We ran PBE0-D3(BJ)//ωB97X-D3(BJ) on the gas-phase ion-pair formation e⁻ + AlCl2(OH) → AlCl2⁺ + OH⁻ + e⁻ (remark: not checked against measurements) and found that its minimum energy thermochemically required for the reaction at 0 K is 11.53 eV.

When the gas-phase dissociative ionization e⁻ + Rh(Me-amd)(CO) → Rh(Me-amd)⁺ + CO + 2 e⁻ (Me-amd: N,N'-dimethylacetamidinato) is calculated with B2GP-PLYP-D3(BJ)//ωB97X-D3(BJ) (remark: not checked against measurements), the minimum energy thermochemically required for the reaction at 0 K is 8.97 eV.

When the gas-phase electron-impact dissociative ionization AuBr₂ + e⁻ → Br⁺ + AuBr + 2e⁻ is calculated with ωB97M-V//ωB97X-D3(BJ) (remark: not checked against measurements), the minimum energy thermochemically required for the reaction at 0 K is 13.64 eV.

We ran CCSD(T)//ωB97X-D3(BJ) on the dissociation of an isolated SiClI₂ molecule into SiClI and I⁻ upon capture of a free electron (remark: not checked against measurements) and found that its minimum energy thermochemically required for the reaction at 0 K is -1.55 eV.

We ran r²SCAN-D4//ωB97X-D3(BJ) on the gas-phase dissociative electron attachment e⁻ + MoCp2Cl → MoCpCl⁻ + Cp (remark: not checked against measurements) and found that its minimum energy thermochemically required for the reaction at 0 K is 2.68 eV.

We ran B2GP-PLYP-D3(BJ)//ωB97X-D3(BJ) on the gas-phase ion-pair dissociation e⁻ + CrO₂I₂ → CrO₂I⁻ + I⁺ + e⁻ (remark: not checked against measurements; the double hybrid and the other functionals disagree; includes a large, rough spin-orbit shift) and found that its minimum energy thermochemically required for the reaction at 0 K is 10.51 eV.

We ran ωB97M-V//ωB97X-D3(BJ) on the gas-phase dissociative ionization e⁻ + ZnH(OSiMe3) → Zn(OSiMe3) + H⁺ + 2 e⁻ (remark: not checked against measurements) and found that its minimum energy thermochemically required for the reaction at 0 K is 16.98 eV.

We ran B2GP-PLYP-D3(BJ)//ωB97X-D3(BJ) on the gas-phase electron-impact dissociative ionization GaHFCl + e⁻ → H⁺ + GaFCl + 2e⁻ (remark: not checked against measurements) and found that its minimum energy thermochemically required for the reaction at 0 K is 16.84 eV.

When the O₂CH⁻ + Mo DEA channel of gaseous Mo(O₂CH) is calculated with ωB97M-V//ωB97X-D3(BJ) (remark: not checked against measurements), the minimum energy thermochemically required for the reaction at 0 K is 0.30 eV.

When the gas-phase DI channel e⁻ + AlH₂(PH₃) → 2e⁻ + AlH(PH₃)⁺ + H is calculated with B2GP-PLYP-D3(BJ)//ωB97X-D3(BJ) (remark: not checked against measurements), the minimum energy thermochemically required for the reaction at 0 K is 9.18 eV.

When the gas-phase dissociative electron attachment e⁻ + MeCN → CH2CN⁻ + H (parent molecule: acetonitrile) is calculated with CCSD(T)//ωB97X-D3(BJ) (remark: not checked against measurements), the minimum energy thermochemically required for the reaction at 0 K is 2.58 eV.

We ran PBE0-D3(BJ)//ωB97X-D3(BJ) on the gas-phase dissociative ionization e⁻ + TiCl3(NEtMe) → TiCl3⁺ + NEtMe + 2 e⁻ (remark: not checked against measurements) and found that its minimum energy thermochemically required for the reaction at 0 K is 11.97 eV.

We ran ωB97M-V//ωB97X-D3(BJ) on the gas-phase dissociative electron attachment e⁻ + BMe2(NMe2) → BMe2 + NMe2⁻ (remark: not checked against measurements) and found that its minimum energy thermochemically required for the reaction at 0 K is 4.84 eV.

We ran PBE0-D3(BJ)//ωB97X-D3(BJ) on the gas-phase ion-pair formation e⁻ + CH2NMe2 → MeN=CH2⁺ + CH3⁻ + e⁻ (parent molecule: dimethylaminomethyl radical) (remark: not checked against measurements) and found that its minimum energy thermochemically required for the reaction at 0 K is 9.90 eV.

We ran r²SCAN-D4//ωB97X-D3(BJ) on the gas-phase dissociative electron attachment e⁻ + Mo(NH2)3 → Mo(NH2)2 + NH2⁻ (remark: not checked against measurements) and found that its minimum energy thermochemically required for the reaction at 0 K is 2.92 eV.

When the gas-phase ion-pair formation e⁻ + AlH3(SMe2) → AlH3⁻ + Me2S⁺ + e⁻ is calculated with B2GP-PLYP-D3(BJ)//ωB97X-D3(BJ) (remark: not checked against measurements), the minimum energy thermochemically required for the reaction at 0 K is 9.14 eV.

We ran ωB97M-V//ωB97X-D3(BJ) on the gas-phase ion-pair formation e⁻ + P2 → P⁺ + P⁻ + e⁻ (parent molecule: diphosphorus) (remark: not checked against measurements) and found that its minimum energy thermochemically required for the reaction at 0 K is 14.57 eV.

We ran r²SCAN-D4//ωB97X-D3(BJ) on the gas-phase electron-impact dissociative ionization CH₃Cl + e⁻ → Cl⁺ + CH₃ + 2e⁻ and found that its minimum energy thermochemically required for the reaction at 0 K is 16.42 eV.

We ran ωB97M-V//ωB97X-D3(BJ) on the gas-phase ion-pair formation e⁻ + InF3(PMe3) → InF2(PMe3)⁺ + F⁻ + e⁻ (remark: not checked against measurements) and found that its minimum energy thermochemically required for the reaction at 0 K is 8.09 eV.

When the gas-phase dissociative electron attachment e⁻ + HfCl(OEt) → HfCl⁻ + OEt is calculated with CCSD(T)//ωB97X-D3(BJ) (remark: not checked against measurements; the spin-orbit correction may lower a closed shell slightly too much; a structure keeps a stray imaginary mode), the minimum energy thermochemically required for the reaction at 0 K is 5.09 eV.

When the gas-phase dissociative ionization e⁻ + SiMe2(NC4H8) → SiMe2⁺ + NC4H8 + 2 e⁻ (ligand: pyrrolidino) is calculated with ωB97M-V//ωB97X-D3(BJ) (remark: not checked against measurements), the minimum energy thermochemically required for the reaction at 0 K is 10.49 eV.

When the gas-phase dissociative electron attachment e⁻ + GaHMe → GaMe + H⁻ is calculated with ωB97M-V//ωB97X-D3(BJ) (remark: not checked against measurements), the minimum energy thermochemically required for the reaction at 0 K is 0.79 eV.

When the dissociation of an isolated RhClBr₂ molecule into RhClBr and Br⁻ upon capture of a free electron is calculated with ωB97M-V//ωB97X-D3(BJ) (remark: not checked against measurements; a ground state's spin is unsure), the minimum energy thermochemically required for the reaction at 0 K is -1.73 eV.

We ran B2GP-PLYP-D3(BJ)//ωB97X-D3(BJ) on the gas-phase ion-pair formation e⁻ + SiH2(CF3) → SiH(CF3)⁺ + H⁻ + e⁻ (remark: not checked against measurements) and found that its minimum energy thermochemically required for the reaction at 0 K is 11.78 eV.

When the gas-phase dissociative ionization e⁻ + ScCl3(NCMe) → ScCl3⁺ + MeCN + 2 e⁻ (NCMe: acetonitrile) is calculated with ωB97M-V//ωB97X-D3(BJ) (remark: not checked against measurements), the minimum energy thermochemically required for the reaction at 0 K is 12.30 eV.

We ran CCSD(T)//ωB97X-D3(BJ) on the gas-phase dissociative electron attachment e⁻ + InHMe2 → InHMe + CH3⁻ (remark: not checked against measurements) and found that its minimum energy thermochemically required for the reaction at 0 K is 2.68 eV.

We ran CCSD(T)//ωB97X-D3(BJ) on the gas-phase ion-pair formation e⁻ + InEt2Cl → InEt2⁺ + Cl⁻ + e⁻ (remark: not checked against measurements) and found that its minimum energy thermochemically required for the reaction at 0 K is 6.52 eV.

We ran r²SCAN-D4//ωB97X-D3(BJ) on the reaction RhH(PF₃)₄(g) + e⁻ → RhH(PF₃)₃⁺(g) + PF₃(g) + 2e⁻ (remark: not checked against measurements) and found that its minimum energy thermochemically required for the reaction at 0 K is 9.84 eV.

We ran ωB97M-V//ωB97X-D3(BJ) on the gas-phase dissociative electron attachment e⁻ + FeCp(SiH3)(CO) → Fe(SiH3)(CO)⁻ + Cp (remark: not checked against measurements; the double hybrid and the other functionals disagree; spin-contaminated) and found that its minimum energy thermochemically required for the reaction at 0 K is 1.96 eV.

When the gas-phase DI channel e⁻ + ZrH₂Cl₂ → 2e⁻ + ZrHCl₂⁺ + H is calculated with B2GP-PLYP-D3(BJ)//ωB97X-D3(BJ) (remark: not checked against measurements), the minimum energy thermochemically required for the reaction at 0 K is 10.55 eV.

We ran B2GP-PLYP-D3(BJ)//ωB97X-D3(BJ) on the Cl⁻ + SnClI⁺ ion-pair channel of gas-phase SnCl₂I under electron impact (remark: not checked against measurements) and found that its minimum energy thermochemically required for the reaction at 0 K is 7.56 eV.

We ran B2GP-PLYP-D3(BJ)//ωB97X-D3(BJ) on the gas-phase ion-pair formation e⁻ + Re(OMe) → Re⁺ + OCH3⁻ + e⁻ (remark: not checked against measurements) and found that its minimum energy thermochemically required for the reaction at 0 K is 9.22 eV.